Simulation summary

DFT-HSE06 run on Al3InO4 (Amm2) (remark: doubtful: the cell and its end members may not have kept one structure) finished: energy of mixing from InO and AlO in the I4/mmm structure = -15.35 meV/atom